Computed values

* wurtzite AlN with As on 8.33% of the anion sites, stress-free, Al48N44As4 cell: r2SCAN+rVV10 (remark: not checked against measurements) a-axis length 3.176 angstrom, lattice parameter c 5.083 angstrom
* polar orthorhombic (Pca21) ZrO₂ with Ba on 6.25% of the cation sites and compensating vacancies on 3.12% of the O sites, (111) film at 0% biaxial strain, one quasi-random Zr30Ba2O62 cell: r2SCAN+rVV10 (remark: not checked against measurements) a-axis length 5.317 angstrom, lattice parameter b 5.053 angstrom, lattice parameter c 5.141 angstrom